1. SiC in P63mc, S on C's site at the single Shockley stacking fault (3,1) on (0001), 4H polytype, Zhdanov numbers counted towards the Si face, charge 0, relative to its hexagonal site in the bulk: r2SCAN (VASP) (remark: not checked against measurements; a lower structure may be missing) site energy ΔE in a cubic stacking environment, 0.9 Å from the centre of the planar defect towards the cation-terminated face -0.071 eV, site energy E_site in cubic (ABC) stacking at a distance of 1.6 Å from the central plane of the fault in the anion-face direction -0.410 eV, site energy ΔE in a hexagonal (h) stacking environment, 3.5 Å from the centre of the planar defect towards the cation-terminated face 0.054 eV, site energy E_site in hexagonal (ABA) stacking at a distance of 4.1 Å from the central plane of the fault in the anion-face direction -0.170 eV, site energy ΔE in a cubic stacking environment, 13.5 Å from the centre of the planar defect towards the cation-terminated face 0.190 eV
2. reaction Cu(hfac)* + O* → Cu* + CF3C(O)2CHC(CF3)O* on Cu(111), hfac: hexafluoroacetylacetonate: rev-vdW-DF2 (remark: this method missed its lab check; the saddle is only one stage's, and another may be higher; DFT didn't follow the whole path) ETS − EIS, with the reactants adsorbed separately as the initial state 0.59 eV
3. polar orthorhombic (Pca21) Hf0.5Zr0.5O2 with Ge on 6.25% of the cation sites, (111) film at -1% biaxial strain, one quasi-random Hf15Zr15Ge2O64 cell, uniform polarization reversal through the tetragonal structure: r2SCAN+rVV10 (remark: not checked against measurements; the tetragonal structure is distorted) ferroelectric switching barrier 30.6 meV per formula unit, energy of the polarization-reversed state with respect to the starting state, for a fixed dopant arrangement 4.6 meV per formula unit, Ps = ΔP/2 along the c axis 46.9 μC cm⁻², out-of-plane Ps 27.7 μC cm⁻²
4. gas-phase reaction AlH3(AsH3) → AlH3 + AsH3: a collision-limit estimate on r2SCAN-D4//PBE0-D3(BJ) (remark: not checked against measurements) upper bound on log10(k∞/s⁻¹) at 200 °C 10.5, upper bound on log10(k∞/s⁻¹) at 300 °C 11.5, upper bound on log10(k∞/s⁻¹) at 400 °C 12.1
5. amorphous InGaZnO4 of low density (5.24 g/cm³), O atom (bonded to 1 In, 1 Ga and 1 Zn; 3.68 Å from the defect) at interstitial H (charge -1; as a hydroxyl; nearest metals Zn at 2.5 Å, In at 2.7 Å, Zn at 2.7 Å, Ga at 3.0 Å and Zn at 3.2 Å): DFT (r2SCAN) (remark: such values missed their lab check; a learned potential made the glass; metals trap two of the electrons, and in HSE06 such forms are almost never as stable as charge +1; includes a lasting rearrangement of the glass) ¹⁷O quadrupole coupling constant (C_Q) 4.93 MHz, quadrupolar asymmetry parameter ηQ 0.41
6. fluorine–lead neutral-atom pair in isolation, lowest state found, E(AB) − E(A) − E(B): scalar-relativistic MP2 (remark: not checked against measurements; lacks spin-orbit coupling, which matters here) energy relative to the separated atoms at R = 0.9 Å 143.5 eV, energy relative to the separated atoms at R = 1 Å 89.73 eV, energy relative to the separated atoms at R = 1.1 Å 55.41 eV, energy relative to the separated atoms at R = 1.2 Å 32.36 eV, energy relative to the separated atoms at R = 1.3 Å 17.68 eV, energy relative to the separated atoms at R = 1.4 Å 8.450 eV
7. amorphous In-Ga-Zn-O (In:Ga:Zn = 1:4:1), In atom (neighbours O at 2.08, 2.13, 2.15, 2.25 and 2.27 Å; nearest metal Ga at 2.85 Å; 2.31 Å from the defect) at an O vacancy (charge +1; the missing O was bonded to 1 In, 2 Ga and 1 Zn; nearest metals Ga at 1.8 Å, In at 2.3 Å, Zn at 2.7 Å, Ga at 2.8 Å and Zn at 3.2 Å): DFT (r2SCAN) (remark: a learned potential made the glass; this form is never the stable one in HSE06) spin-up minus spin-down s-electron count in the atomic PAW sphere 0.033 electrons, p spin population ρp inside the atom's PAW sphere 0.026 electrons, d-orbital spin population in the atom's PAW sphere 0.010 electrons
8. Cl loss from cyclic CH(SiCl3)CHCHCHCH* to cyclic CH(SiCl2)CHCHCHCH* and adsorbed Cl on Si-terminated NbSi2(10-12): r2SCAN+rVV10//rev-vdW-DF2 (remark: not checked against measurements) surface reaction energy ΔE, each adsorbate in its own cell -0.85 eV
9. gas-phase reaction CH2CNH → CH2CN + H: RPBE//PBE0-D3(BJ) ΔH_rxn at 298 K 283.4 kJ mol⁻¹
10. bare Mo(110), MoCl5 adsorbed on a full inhibitor layer of ethanol (bound by EtOH → C2H5O* + ½ H2; 5.9 per nm²), 1.54 nm² cell: optB88-vdW//r2SCAN+rVV10 (remark: not checked against measurements; the adsorbed precursor is ionized, so this holds only at about one per cell) non-dissociative adsorption energy (negative if bound) -2.40 eV
11. thermal ALD of TiSi on Si-terminated TiSi(210) (axes b < c < a) from TiCl4, then SiCl4, then H2, doses: 10 Pa for 2 s then 100 Pa for 10 s then 100 Pa for 10 s, with 5 s purges: a mean-field microkinetic model on optB88-vdW//rev-vdW-DF2 (worse than guessing on published processes) (remark: this model missed its lab check; no growth of TiSi, with solid TiCl3 favoured; that may be false, as this functional puts deposition too far uphill) net growth per cycle (GPC) of Si at 100 °C 0.00 atoms/nm², net growth per cycle (GPC) of Ti at 100 °C 0.00 atoms/nm²
12. interstitial F in a stack of amorphous Al2O3 between Ru(0001) electrodes, 2.2 Å from the electrode's outer plane at interface 1, 10.5×10¹³ per cm²: DFT-PBEsol (remark: one site in one model; another form of the defect shifts it differently; only its sign was checked against measurements) ΔΦB,n (> 0 when the effective work function increases) 0.10 eV
13. cubic rhodium aluminide in Pm-3m, Si_Al: LAK + defect scattering theory (remark: not checked against measurements) dρ_0/dc (c → 0) 1.47 μΩ cm per at.%
14. cubic boron nitride in F-43m, laterally shifted antiphase boundary on (110), rigidly shifted along the boundary plane from the ideal structure, periodicity 30 Å: HSE06 on r2SCAN geometries (remark: not checked against measurements) calculated band-gap shrinkage 0.077 eV, valence band edge shift with respect to the perfect crystal 0.014 eV, CBM shift relative to the perfect crystal -0.063 eV, calculated Eg without the fault 5.789 eV
15. decomposition of adsorbed Al(CH3CH(CH2)CH3)F2 to adsorbed Al(CH3CH(CH2)CH3)F and an adsorbed fluorine atom on the aluminum-terminated (110) surface of γ-TiAl: harmonic transition-state theory on RPBE//rev-vdW-DF2 log10 of the forward rate constant in s⁻¹ at 200 °C 7.2, log10 of the forward rate constant in s⁻¹ at 300 °C 8.2, log10 of the forward rate constant in s⁻¹ at 400 °C 9.0, log10 of the backward rate constant in site⁻¹ s⁻¹ at 300 °C and unit coverages 11.4, log10 of the reactive sticking coefficient at 300 °C -0.4
16. 6-atom silver cluster supported on bare β-Si3N4(0001), prior to any reaction with the substrate: rev-vdW-DF2 (remark: the same calculation in r2SCAN+rVV10 missed its lab check; the surface is metastable, as it has a lower form; the flat form isn't level) energy of the heaped or upright form less the flat-lying form -0.07 eV
17. InN(10-10) clean surface, reaction Mg (adatom) + In (top layer) → Mg (top layer) + In (adatom) (incorporation of an adatom), cell cross-section 1.61 nm² parallel to the surface: RPBE//r2SCAN+rVV10 (remark: not checked against measurements) incorporation energy E_inc, negative for favourable incorporation -1.32 eV
18. a free-standing (101) film of 4 cation layers cut from anatase (I41/amd) TiO2, 2×1 cell, with 2 × (O added as a peroxide) on each face per 39 Å² cell: LDA on r2SCAN+rVV10 geometries (remark: not checked against measurements; these methods wrongly put other TiO2 phases below rutile) relative energy (bulk P42/mnm rutile plus free O2 at 0 K taken as zero) 233.7 meV per cation, relative energy of the corresponding bulk phase (bulk rutile, P42/mnm, taken as zero) -35.8 meV per cation
19. SiO2 (amorphous, Si-CH3 coverage 4.1 nm⁻²), etch step (*O)3Si(CH3) + HF(g) + H2O(g) → (*O)2SiF(CH3) + *OH + H2O(g) (HF breaking the Si-O back bond, with H2O as the proton's relay), Si center with bond distances of 1.62, 1.64 and 1.67 Å to O and 1.85 Å to C before reaction, 1.62 Å bond cleaved, 1.45 nm² simulation cell: RPBE//r2SCAN+rVV10 (remark: r2SCAN+rVV10 missed its lab check on barriers; may include the release of crowding strain; one patch of a glass that a learned potential made; one site of one small amorphous model) barrier height ΔE‡ above the adsorbed pre-reaction complex 1.27 eV, saddle-point energy relative to the separated-reactant asymptote 0.75 eV, backward barrier from the surface-bound products 0.86 eV
20. ferroelectric orthorhombic hafnium oxide, N_O, charge 0, spin 1/2, on the O site with 3 Hf at a mean 2.10 Å, about C1 symmetry, nucleus: Hf with 6 O at 2.04 to 2.27 Å and 1 N at 2.18 Å, 2.18 Å from the atom with the most spin: r2SCAN on HSE06 geometries (remark: the electron may be partly the host's own; the isotropic part lacks core polarization) isotropic component of the ¹⁷⁷Hf hyperfine tensor -23.2 MHz, b(¹⁷⁷Hf) in A∥ = a + 2b -0.48 MHz
21. IrHF2⁺ → F⁺ + IrHF in the gas phase: ωB97M-V//ωB97X-D3(BJ) (remark: not checked against measurements; a ground state's spin is unsure) ΔE_diss(0 K) 11.70 eV
22. wurtzite gallium nitride, Fe_Ga, charge 0, spin 5/2, about C3v symmetry, nucleus: Ga with 4 N at 1.95 to 1.96 Å, 5.19 Å from the atom with the most spin: r2SCAN on HSE06 geometries (remark: the isotropic part lacks core polarization; in a test radical the isotropic part was over 25% off the all-electron value) A_iso(⁶⁹Ga) -0.82 MHz, b(⁶⁹Ga) (axial hf term, A∥ = a + 2b) 0.13 MHz
23. amorphous In-Ga-Zn-O (In:Ga:Zn = 1:3:6), O atom (bonded to 2 Ga and 2 Zn; 3.80 Å from the defect) at interstitial H (charge -1; as a hydroxyl; nearest metals Zn at 2.4 Å, Zn at 2.4 Å, Zn at 2.6 Å, Ga at 2.7 Å and Ga at 2.8 Å): HSE06 on r2SCAN geometries (remark: such values missed their lab check; a learned potential made the glass; metals trap two of the electrons, and in HSE06 such forms are almost never as stable as charge +1; includes a lasting rearrangement of the glass) ¹⁷O quadrupole coupling constant (C_Q) 2.96 MHz
24. O in place of one Si atom 4.5 Å below the Si-terminated CoSi2(111) surface, O relaxes off the site: rev-vdW-DF2 (remark: in this small cell a structure with slid planes lies lower) O z-coordinate relative to the top atoms of the clean slab (positive towards vacuum) -5.14 angstrom, off-site relaxation distance of oxygen 1.11 angstrom, distance between O and the closest Si atom 1.68 angstrom, distance between O and the closest Co atom 1.98 angstrom, AIM atomic charge q_O -1.33 e, maximal displacement magnitude among host atoms 0.15 angstrom